| Crystal | System | Method | Remark | Result |
|---|---|---|---|---|
| dissociation of SnF2Cl into SnF2 and Cl in the gas phase | - | B2GP-PLYP-D3(BJ)//ωB97X-D3(BJ) | not checked against measurements | dissociation energy at 0 K 1.46 eV |
| isolated neutral Pt–Hg atom pair | lowest electronic state found, relative to the separate atoms | scalar-relativistic r2SCAN | not checked against measurements | potential energy of interaction with the atoms 1 Å apart 361.9 eV; potential energy of interaction with the atoms 1.1 Å apart 231.9 eV |
| reaction of Ru(OH)* with H* forming Ru* and H2O* on Ru(0001) | - | rev-vdW-DF2 | this method missed its lab check; the saddle is only one stage's, and another may be higher; DFT didn't follow the whole path | activation barrier from reactants adsorbed at infinite separation 1.50 eV |
| amorphous SiO2 surface bearing 4.1 OH groups per nm² | reaction O-H* + Ta(NMe2)5 → O-Ta(NMe2)4* + HNMe2 (Ta(NMe2)5 = pentakis(dimethylamido)tantalum) at a full inhibitor layer of (dimethylamino)trimethylsilane (bound by SiMe3(NMe2) + H* → SiC3H9* + C2H7N; 2.8 per nm²), 1.45 nm² cell | r2SCAN+rVV10 | not checked against measurements; one patch of a glass that a learned potential made; the slab has a lower form | final-state energy with products adsorbed, relative to reactants at infinite separation 2.39 eV; energy of the separated products relative to the separated reactants 1.51 eV |
| CH3CH2CH2_ads → CH3CHCH2_ads + H_ads on silicon-terminated Mo3Si(110) | - | RPBE//rev-vdW-DF2 | - | activation barrier relative to the adsorbed reactant 1.25 eV |
| Pca2₁ HfO2 with Al on 3.12% and Nb on 3.12% of the cation sites | stress-free, one quasi-random Hf30AlNbO64 cell, uniform polarization reversal through the tetragonal structure | HSE06 on r2SCAN+rVV10 geometries | the tetragonal structure is distorted | calculated bandgap (at the transition state) 4.90 eV |
| amorphous TiO2 with 4.1 OH per nm² | reaction SiMe3(NMe2) → SiMe3* + NMe2* (SiMe3(NMe2) = (dimethylamino)trimethylsilane), 1.46 nm² cell | rev-vdW-DF2//r2SCAN+rVV10 | not checked against measurements; one patch of a glass that a learned potential made | ΔE, separated reactants → adsorbed products, annealed surface -1.13 eV |
| wurtzite GaN with Sc on 4.17% of the cation sites | stress-free, one quasi-random Ga46Sc2N48 cell, single domain | r2SCAN | not checked against measurements | piezoelectric coefficient e33 0.81 C/m²; piezoelectric coefficient e31 -0.42 C/m²; piezoelectric coefficient e15 -0.28 C/m²; effective piezoelectric stress coefficient e31,f of a clamped film -0.63 C/m² |